compound	space group	system	theory	result
hexagonal MoRu3	P63/mmc	vanadium substituting for Mo, V doping level: 16.7%	r²SCAN	a 5.451 angstrom; unit-cell edge length c 4.317 angstrom; average of the 12 shortest interatomic distances from the doping site 2.684 angstrom; change in average atomic volume -0.606 %
orthorhombic K2AgBi	Cmcm	-	PBE	a 10.80 angstrom; b-axis lattice constant 8.478 angstrom; unit-cell edge length c 6.481 angstrom